Calculated properties

SiPN3 [P21] by the RPA on the bulk modulus (on r2SCAN's orbitals) => bulk modulus by the RPA 141 GPa
Cu2 S1 Se3 Si1 Zn1 [Cm, #8] by the RPA on the bulk modulus (on r2SCAN's orbitals) => bulk modulus by the RPA 75.2 GPa
Pt1 Si1 Ti1 [Pnma, #62] by the RPA on the bulk modulus (on r2SCAN's orbitals) => bulk modulus by the RPA 200 GPa
Hf3 N4 Zr1 [P6$_3$/mmc, #194] by the RPA on the bulk modulus (on r2SCAN's orbitals) => bulk modulus by the RPA 277 GPa
Al1 As3 In2 [I-4m2, #119] by the RPA on the bulk modulus (on r2SCAN's orbitals) => bulk modulus by the RPA 64.5 GPa
SrInAl [C2/m] by the RPA on the bulk modulus (on r2SCAN's orbitals) => bulk modulus by the RPA 46 GPa
B6 O1 [R-3m, #166] by the RPA on the bulk modulus (on r2SCAN's orbitals) => bulk modulus by the RPA 231.4 GPa; vs expt.: bulk modulus 223 GPa (ceramic, 298 K, with <1% boron, extrapolated to zero porosity)
Au1 In1 Te2 [I-42m, #121] by the RPA on the bulk modulus (on r2SCAN's orbitals) => bulk modulus by the RPA 23 GPa